Calculated properties

| formula | case | theory | result |
|---|---|---|---|
| solid Hf2(hmds)2(NMe2)4Cl2 | molecular crystal, space group C2/c, 2 formula units per primitive cell | rev-vdW-DF2 | mean distance between bonded hafnium and chlorine atoms 2.655 Å; mean distance between bonded hafnium and nitrogen atoms 2.039 Å; intermolecular d<sub>min</sub>(C···H) 2.79 Å; shortest intermolecular H···H distance 2.23 Å; shortest intermolecular C···C distance 3.67 Å |
| solid Hf(C9H13)(C5H5)Cl2 (C9H13 has SMILES CCCCc1ccc[cH-]1) | molecular crystal, space group Pna21, 4 formula units per primitive cell, hypothetical packing copied from the Zr analogue | rev-vdW-DF2 | mean distance between bonded hafnium and chlorine atoms 2.427 Å; mean distance between bonded hafnium and carbon atoms 2.495 Å; intermolecular d<sub>min</sub>(Cl···H) 2.61 Å; shortest intermolecular H···H distance 2.17 Å; intermolecular d<sub>min</sub>(C···H) 2.79 Å; intermolecular d<sub>min</sub>(Hf···Cl) 4.29 Å |
| solid Hf(C8H11)2Cl2 (C8H11 has SMILES Cc1c[c-](C)cc1C) | hypothetical molecular crystal, C2/c, primitive cell containing 2 f.u., structure prototype: the Zr analog | rev-vdW-DF2 | mean distance between bonded hafnium and chlorine atoms 2.426 Å; mean distance between bonded hafnium and carbon atoms 2.512 Å; intermolecular d<sub>min</sub>(C···H) 2.60 Å; intermolecular d<sub>min</sub>(Cl···H) 2.70 Å; shortest intermolecular C···C distance 3.51 Å |